Formula & System & Theory & Remark & Core-level C 1s binding-energy shift (relative to C bonded to 2 H, O and C in gaseous glycol) [eV] \\
\hline
OH-terminated α-cristobalite SiO₂(101) bearing 4.9 single Si–OH groups per square nanometer & C atom (in C8H21HfN2O2; bonded to 2 H, O and C; one of 2 alike) of the adsorbed product of the step O-Hf(NEtMe)3* + glycol → O-Hf(NEtMe)2(OCH2CH2OH)* + HNEtMe (earlier: Hf(NEtMe)4 binds at O-H and loses NEtMe as HNEtMe), coverage 0.61 per nm² & HSE06 ΔSCF on r2SCAN+rVV10 geometries & not checked against measurements; the product may have lower forms & 0.08 \\